N_O defect in amorphous InGaZnO4 with a low mass density of 5.53 g cm⁻³, at an O site originally bonded to Zn at 1.98 Å, In at 2.15 Å, In at 2.40 Å, In at 2.40 Å
functional: HISS
remark: a learned potential made the glass; not checked against measurements, and a related check on crystals missed; a single hole may be bound too weakly; one site in one model
Ec − ε(+/0): 0.22 eV
Ec − ε(0/-): 0.81 eV
ε(+/0) − Ev: 3.22 eV
ε(0/-) − Ev: 2.64 eV

interstitial O2 in amorphous InGaZnO_x (In:Ga:Zn = 3:1:1), at a site beside a void where it rests at charge 0 as a triplet O2 molecule, with O bonded to no metal, and O bonded to no metal
functional: HSE06 (relaxed in HSE06)
remark: a learned potential made the glass; not checked against measurements, and a related check on crystals missed; one site in one model; includes a lasting rearrangement of the glass
Ec − ε(0/2-): 0.43 eV
Ec − ε(0/-): 0.39 eV
Ec − ε(-/2-): 0.46 eV